Simulation summary

naphthalene (C10H8), at a pressure of 0.5 GPa by r2SCAN+D3(BJ) (remark: doubtful) => hole effective mass (harmonic mean over directions) 2.247 m0
Mn2Au4Pd3 (C2/m, no. 12) by HSE06 (remark: not the ground state) => near-Fermi-level density of states (DOS, window half-width ≈ 0.2 eV) 0.288 states/eV per atom, spin polarisation of the electronic states near the Fermi level -8.38 %, largest on-site spin moment 4.543 μ_B
CoNiCu3 (Imm2, no. 44) by rMS-RPBEl => net magnetic moment μ 0.45 Bohr magnetons per atom
BaSrGe4 (P2/m) by LDA => near-Fermi-level density of states (DOS, window half-width ≈ 0.2 eV) 0.100 states/eV per atom
LiNbIrAl (F-43m, no. 216) by HISS => computed smallest direct gap 1.890 eV, hole effective mass (harmonic mean over directions) 0.273 m0
Sr4MgO5 (I4/mmm, no. 139) by TPSS => hole effective mass (harmonic mean over directions) 0.997 m0
C3H5N3O8 (Cmc2_1, no. 36), -1.5% (001) biaxial strain by TASK => computed electronic band gap 4.43 eV
Ba2ZrPbO6 (P4/mmm, no. 123) by PBEsol => lowest ω_opt(Γ) (< 0 if imaginary) 68.47 1/cm
Pd2Ni3In3 (P-62m) by PBEsol => average volume per atom 15.8 Å³/atom
CsO2Cl (Cmcm, no. 63), -1.5% (100) biaxial strain by r2SCAN => average volume per atom 22.7 Å³/atom
AgSnBi2Te4 (P2/m, no. 10) by PET-MAD-S 1.6 (machine-learned potential) (remark: without LO-TO splitting) => highest Γ-point phonon frequency 109 1/cm
RbPbGeO3F (P-6m2, no. 187) by PBEsol => hole effective mass (harmonic mean over directions) 0.728 m0